{"compound": "hydroxylated monoclinic HfO2(-111), with 2.3 terminal OH and 2.3 bridging OH per nm²", "system": "surface O atom (bonded to Hf, and to C of the adsorbate; accepting an H bond from O; level with the adsorbate-free surface's top heavy atom) beside reacted CH2 (turned into CH3 (with H from the slab, on O)), coverage 0.76 per nm²", "method": "r²SCAN+rVV10", "remark": "other products may be lower", "length of the O–Hf bond [Å]": 2.01, "distance from surface O to the bonded C atom of the adsorbate [Å]": 1.41, "H···A contact length of the accepted hydrogen bond (D = O) [Å]": 1.78}